substitutional indium (In_Si) near the interface in an amorphous SiO2-on-InGaZnO4 stack, both layers amorphous, distance to interface 1 = 5.5 Å, in a-SiO2, O coordination number 4 by HSE06 (remark: one site in one model; shallow levels aren't counted) => stable charge state q at E_F = E_V (amorphous InGaZnO4) 1 e, stable charge q with the Fermi energy at the amorphous InGaZnO4 conduction-band edge -1 e